When orthorhombic InAl₂N₃ (indium aluminum nitride) in Cmc2₁, orthorhombic (-1% (001) biaxial strain) is calculated with GLLB-SC, the hole mass (harmonic mean over directions) is 0.749 m_e.

We ran PBEsol on monoclinic Hf₂TiSiO₈ in Pm, monoclinic and found that its hole mass (harmonic mean over directions) is 1.833 m_e.

We ran r2SCAN on Zr3Sn3N8 in Imm2 and found that its hole mass (harmonic mean over directions) is 0.744 m_e.

We ran GLLB-SC on rhombohedral CaPdBr₆ (calcium palladium bromide) in R3̄, rhombohedral (remark: doubtful) and found that its hole mass (harmonic mean over directions) is 1.539 m_e.